Calculated properties

Crystal  Symmetry  Case  measured  Functional  Remark  Result
GeSi5  P3m1  Sb substituting for Ge (site 2 of 2), 1 in 6  -  PBE  -  substitution energy 1.14 eV
wurtzite InN  P63mc  Ge substituting for In, 1 in 18  -  revPBE+D3(BJ)  doubtful: it includes the strain energy of another functional's geometry  substitution energy -0.39 eV
LiMnVO4  Cmcm  -  -  MS2  not the ground state  largest single-site spin moment (m_max) 4.417 μB
ordered W0.75Mo0.25Se1.5Te0.5  P3m1  antimony substitutional on tellurium (site 2 of 2), on 1 of 8 sublattice sites  -  r2SCAN+rVV10  doubtful: the moment doesn't fit the electron count, so bands are partly filled on this k-mesh  total spin moment per cell 0.500 μB; largest single-site spin moment (m_max) 0.060 μB
ordered Zr0.5Ti0.5S2  P-3m1  neutral sulfur vacancy (next to 3 Zr), supercell of 24 atoms  -  LDA  doubtful  total spin moment per cell 0.486 μB; largest single-site spin moment (m_max) 0.123 μB
CoPd  R-3m  (11-20) surface, 6.7 Å film  -  PBE  -  average nearest-neighbor distance 2.504 Å; film thickness t from the outermost nuclear positions 5.432 Å; smallest interatomic separation 2.352 Å
ordered In0.5Ga0.5P0.25Sb0.5As0.25  P1  -  -  PBE  -  formation energy referenced to the C2 phases of In2Ga2PAs3 and In2Ga2PSb3 3.671 meV/atom
PbGe3STe3  Pm  -  -  LDA (VWN)  -  average electron effective mass 0.46 m_e
BaCoNiAs2  I-4m2  (100) surface, 4.0 Å film  -  LDA  -  workfunction 4.40 eV
V2Nb2CN3  Imm2  (100) facet, 7.2 Å thick film  -  r2SCAN  -  workfunction 4.15 eV
α-zirconium  P6_3/mmc  (0001) facet, 10.3 Å thick film  Zr (α (hcp), P63/mmc): mean surface energy = 1.9 J/m²  EAM (force field)  -  surface formation energy 1.53 J m⁻²
wurtzite AlN  P63mc  (10-10) surface, 8.1 Å film  -  r2SCAN  -  average nearest-neighbor distance 1.817 Å; film thickness t from the outermost nuclear positions 6.171 Å; smallest interatomic separation 1.762 Å